Calculated properties

| Formula | Space group | Functional | Remark | Result |
|---|---|---|---|---|
| (100) LiCuO2 surface | C2/m, No. 12 | r2SCAN+U+rVV10 | - | IP 6.54 eV |
| (111) ZnReSiO2N2 surface | Cm, No. 8 | DFT (PBEsol) | may be polar | E_surf 1.66 J m⁻² |
| (0001) HgAsP surface | R3m, No. 160 | r2SCAN+rVV10 | from the mean of two unlike faces | χ (semilocal DFT) 4.52 eV; ionization potential (semilocal DFT) 5.10 eV |
| In2SbAs | P212121 | r2SCAN+rVV10 | - | volume 32.9 Å^3/atom |